Computed values

Formula & Symmetry & System & Functional & Remark & Result \\
\hline
wurtzite GaN & P63mc & Sn on Ga's site next to interstitial N, charge 0, C1 but nearly Cs symmetry, local vibrational mode: the 2nd highest of 4 & HSE06 at r2SCAN's lattice & - & harmonic wavenumber 792 cm-1 \\
rock salt Al0.75Sc0.25N with P on 4.17% of the anion sites & - & cell and ions relaxed to zero stress, single Al$_{36}$Sc$_{12}$P$_2$N$_{46}$ SQS cell & r2SCAN meta-GGA & not checked against measurements & lattice constant a 4.226 Å \\
interstitial Au in amorphous Si$_3$N$_4$ & - & charge -1, Fermi level at the gap centre, ⟨lowest-energy site⟩ averaged over the simulation cells & PBEsol on r2SCAN geometries & not checked against measurements; a learned potential made the glass; the guest binds to a flaw of the glass in some cells & solution energy (against bulk Au) 1.93 eV; solution energy (against a free Au atom) -1.80 eV \\
one V atom on free-standing monolayer 1H-WSe2 with O in place of one Se of the upper face & - & at its deepest site & r2SCAN+rVV10 & a lower state that displaces an atom of the sheet isn't counted & height above the sheet's mid-plane 2.04 Å; Bader charge of V 1.06 e; Hirshfeld moment of V 2.49 μB; net spin moment 3 μB; shortest V-O distance 1.81 Å; shortest V-W distance 2.49 Å \\
Rh & Fm-3m & foreign Co atom on the (111) crystal face, unreconstructed stepped (332) surface, 12.3 Å wide terraces, close-packed B steps with triangular microfacets, one first-layer Rh at the step bottom replaced by Co every 8.0 Å along the step & LDA on rescaled PBEsol geometries & - & magnetic moment of Co 1.3 μB \\
W & Im-3m & adsorbed N* on the (110) facet, N adsorbed at the step and coordinated to 1 W in the edge row and 2 W in the terrace, on unreconstructed stepped (5 4 -1) with 11.6 Å terraces and steps parallel to [1-11], one N every 8.2 Å along the step & GGA-PBEsol & not checked against measurements; on a coarse k-mesh; may be a saddle & energy above its best site at the step 0.17 eV \\
hydroxylated h-La$_2$O$_3$(0001) with 10.0 OH/nm² & - & reaction O-H* + InMe3 → O-InMe2* + CH4 (first ligand exchange), A = 1.20 nm² per surface cell & r2SCAN+rVV10 & this method missed its lab check on barriers & activation barrier (from the adsorbed state) 0.71 eV; transition-state energy (relative to the separated reactants) -0.89 eV \\
amorphous oxide of In and Zn in the atomic ratio 1:3 & - & Zn atom (bonded to 4 O; 2.29 Å from the defect) at interstitial H (charge -1; as a hydroxyl; nearest metals Zn at 2.3 Å, Zn at 2.5 Å, Zn at 2.7 Å, In at 2.7 Å and In at 2.7 Å) & HSE06 on r2SCAN geometries & such values missed their lab check; a learned potential made the glass; it may ionize in a larger cell; metals trap two of the electrons, and in HSE06 such forms are almost never as stable as charge +1 & quadrupole coupling C_Q of ⁶⁷Zn -18.1 MHz \\
freestanding Hf$_{0.5}$Zr$_{0.5}$O$_2$ membrane with (100) faces and 6 cation layers, derived from the antipolar orthorhombic Pbca polymorph & - & orientation given in the axes of a 10.0 × 5.2 × 5.1 Å cell, Hf planes alternating with Zr planes, 1 HF per surface, in-plane cell area 27 Å² & r2SCAN+rVV10 & not checked against measurements & surface energy (mean of both faces, relative to the crystal and free HF at 0 K) 0.72 J/m2; energy relative to the bulk monoclinic (P21/c) phase and free HF at 0 K 221.7 meV per cation; energy of the crystal that it was cut from relative to the bulk monoclinic (P21/c) phase 21.6 meV per cation \\
the product complex of the gas-phase abstraction Ta(CH3)3Cl2 + NH2 → Ta(CH2)(CH3)2Cl2 + NH3 & - & doublet & r2SCAN-D4//ωB97X-D3(BJ) & not checked against measurements & enthalpy at 298 K relative to the separated reactants -79.9 kJ/mol \\
amorphous In-Ga-Zn-O (In:Ga:Zn = 5:1:6) & - & O atom (bonded to 1 In and 3 Zn; 2.90 Å from the defect) at an O vacancy with one H 2.7 Å away (charge -1; as H on metal; the missing O was bonded to 1 In and 3 Zn; the metals nearest to the vacant site are Zn at 1.6 Å, Zn at 1.8 Å, In at 2.0 Å, Zn at 2.2 Å and Zn at 3.1 Å) & r2SCAN meta-GGA & not checked against measurements; a learned potential made the glass; it may ionize in a larger cell; metals trap two of the electrons, and in HSE06 such forms are almost never as stable as charge +1; without the cell's charged background, about 0.2 eV higher per unit of positive charge; with the core hole its sign may differ & initial-state O 1s binding-energy shift (relative to its element's mean in the defect-free film) -0.48 eV; initial-state O 1s binding-energy shift (relative to the same atom without the defect) 0.19 eV \\
zircon-type O$_4$SiZr & - & Ir incorporated on the Si sublattice & r2SCAN meta-GGA & - & distance from the Ir atom to its nearest neighbour, O (charge +3) 1.77 Å; displacement of the Ir atom from the lattice site (charge +3) 0.26 Å; distance from the Ir atom to its nearest neighbour, O (charge +2) 1.77 Å; displacement of the Ir atom from the lattice site (charge +2) 0.30 Å; distance from the Ir atom to its nearest neighbour, O (charge +1) 1.83 Å; displacement of the Ir atom from the lattice site (charge +1) 0.01 Å \\
amorphous In-Ga oxide (In:Ga = 1:2) & - & O atom (neighbours Ga at 1.88 Å (which has 5 O), In at 2.06 Å (6 O), In at 2.17 Å (6 O); 3.12 Å from the defect) at an O vacancy (charge 0; the missing O was bonded to 3 Ga; nearest metals Ga at 1.5 Å, Ga at 1.5 Å, Ga at 2.4 Å, Ga at 3.0 Å and Ga at 3.0 Å) & r2SCAN with a full core hole & such values missed their lab check; a learned potential made the glass & shift of the onset of the O K-edge absorption (relative to the same atom without the defect) -0.67 eV; shift of the centroid of the O K-edge absorption (relative to the same atom without the defect) 0.41 eV \\
H-saturated 4H-SiC(0001) in which each topmost Si carries one H & - & recoil ejection of SiH from the surface, kick 50° from the outward normal at a random open azimuth to the group SiH as a whole, which has 3 Si-C bonds to the surface and whose Si lies 1.49 Å below the highest atom, 0.98 nm² cell at 0 K, one trajectory after a recoil of 14.91 eV & r2SCAN molecular dynamics & - & magnetic moment within the SiH's atomic spheres (at 8.36 fs) 0.00 μB; magnetic moment within the SiH's atomic spheres (at 17.41 fs) 0.00 μB; magnetic moment within the SiH's atomic spheres (at 29.84 fs) 0.20 μB; magnetic moment within the SiH's atomic spheres (at 43.39 fs) 0.07 μB; magnetic moment within the SiH's atomic spheres (at 59.97 fs) 0.00 μB; magnetic moment within the SiH's atomic spheres (at 78.38 fs) 0.00 μB \\
adsorbate-free Si(100) with buckled Si-Si dimers in a p(2×2) arrangement & - & C atom (bonded to 2 H, N and C; one of 6 alike) of intact adsorbed Ta(NtBu)(NEt2)3, coverage = 0.42/nm2 & r2SCAN on r2SCAN+rVV10 geometries & at best metastable, as a reacted form is lower & Bader charge of C (ground state) 0.29 e; Bader charge of C (with the core hole, counting its charge) -0.81 e; adsorbate's gain of Bader electrons with the core hole (which overstates the charge transfer) 0.22; range of the initial-state C 1s shifts over the like atoms (highest less lowest) 0.29 eV \\
initially bare Co(0001), after adsorbing 1.6 Cl per nm² & - & 0.63 nm² cell & r2SCAN+rVV10 & - & mean Bader charge (added Cl bonded to 3 Co, in an hcp hollow) -0.56 e; mean Cl-Co bond length (added Cl bonded to 3 Co, in an hcp hollow) 2.337 Å \\
a-SiO$_2$ surface, F surface density 4.1 nm⁻² & - & ligand transfer F* + HCOOH → HCOO* + HF, which hands HCOO to a top Si atom (originally bonded to 3 O and 1 F), surface area of 1.45 nm² per cell & ωB97M-V//r2SCAN+rVV10 & not checked against measurements; one patch of a glass that a learned potential made; the surface is metastable, as it has a lower form & adsorption energy before reaction (negative if bound) -0.60 eV; reaction energy (from the separated reactants to the separated products) 0.50 eV; reaction energy (from the separated reactants to the adsorbed products, before desorption) 0.01 eV; desorption energy of the gaseous product 0.48 eV \\
Si$_{0.5}$Ge$_{0.5}$(100)-(2×1) surface, each dimer atom capped by one Cl & - & etch step (*Si)GeCl3 + Cl(g) → *Si• + GeCl4(g) (Cl• breaking the last Ge-Si back bond, from the Ge side; once the site has reacted with 2 Cl2), initial bond lengths at one Ge site: Ge–Cl 2.17, 2.17, 2.17 Å, Ge–Si 2.52 Å, cell area 1.22 nm² & HSE06-D3(BJ)//r2SCAN+rVV10 with a CCSD(T) cluster correction & this method missed its lab check on barriers; includes the strain of a crowded layer; one random arrangement of the alloy; semilocal DFT tends to lower or remove radicals' barriers & activation barrier (from the adsorbed state) 0.60 eV; overall barrier (largest rise from any state to a later one, desorption included) 0.60 eV \\
(110) surface of CuCl & - & reaction Cu* + Cl* + Hacac(g) → Cu vacancy + Cu(acac)(g) + HCl(g) at a top Cu atom (originally bonded to 3 Cl), surface area of 1.60 nm² per cell & rev-vdW-DF2//r2SCAN+rVV10 & r2SCAN+rVV10 missed its lab check on which materials etch; the whole slab distorted, so it may not be the real surface & overall reaction energy per atom removed 2.72 eV \\
amorphous In-Ga oxide (In:Ga = 1:5) & - & O atom (bonded to 1 In and 2 Ga; 3.97 Å from the defect) at an O vacancy (charge +2; the missing O was bonded to 3 Ga; nearest metals Ga at 1.9 Å, Ga at 2.2 Å, Ga at 2.8 Å, Ga at 3.0 Å and Ga at 3.3 Å) & r2SCAN meta-GGA & not checked against measurements; a learned potential made the glass; includes a lasting rearrangement of the glass; without the cell's charged background, about 0.2 eV higher per unit of positive charge; with the core hole its sign may differ & initial-state O 1s binding-energy shift (relative to its element's mean in the defect-free film) -0.30 eV; initial-state O 1s binding-energy shift (relative to the same atom without the defect) -0.18 eV \\
one Co atom adsorbed on Cu(100) containing 25 at.% Co in the topmost layer & - & - & transition-state theory on RPBE with PBEsol's prefactor & not checked against measurements; the added element's arrangement is assumed & rate per path of hopping in the easiest direction (25 °C) 0.00047 s⁻¹; rate per path of hopping in the easiest direction (100 °C) 0.78 s⁻¹; rate per path of hopping in the easiest direction (250 °C) 3700 s⁻¹; rate per path of hopping in the easiest direction (400 °C) 400000 s⁻¹ \\
O$_2$Ru & P4$_2$/mnm & He$_{i}$ migration, at the highest-energy transition state for diffusion along [001], He coordinated by 4 O and 4 Ru & r2SCAN meta-GGA & run without spin, though r2SCAN would give the crystal moments; rough, from a coarse k-mesh & relaxation volume 2.6 Å³ \\
HfN & Fm-3m & unsupported 0.68-nm-thick nanosheet with (100) faces, made, at 300 K, for charge transport in the [011] direction in a slab of 3 atomic planes & PBEsol on rescaled r2SCAN geometries & not checked against measurements & ballistic conductance per width 8.36 G₀/nm; ballistic conductance per cross-sectional area 0.962 ×10¹⁵ S/m²; ratio to the bulk's ballistic conductance per area 0.822; ratio to the bulk's conductivity (at the same constant relaxation time) 0.696 \\
α-AlF3(01-12) with one added AlF3 unit & - & ligand transfer F* + TiCl4 → Cl* + TiFCl3, which hands Cl to the added Al atom (originally bonded to 5 F; already with 1 Cl in place of as many F), 1.92 nm² cell & ωB97M-V//r2SCAN+rVV10 & r2SCAN+rVV10 missed its lab check on barriers; a higher saddle may lie on the way; a lower path may exist; the barrier may be largely the molecule's release from another site & activation barrier (from the adsorbed state) 1.75 eV; transition-state energy (relative to the separated reactants) 0.15 eV; reverse barrier (from the adsorbed products) 1.67 eV; overall barrier (largest rise from any state to a later one, desorption included) 1.88 eV \\